CuO (No. 131) (+1.2% strain applied along the [001] axis) was studied in LDA, where its calculated band gap E_g equals 0.00 eV.